Simulation summary

1. Bi₄Ba₁₀O₃ [I4/mmm]: Meep, on r2SCAN dense-line contrast of the mask 95.1 %, mask's best-focus shift between two pitches 12.8 nm
2. Fe₄VTi₅ [P4/mmm]: r2SCAN net spin moment 0.0 μB/atom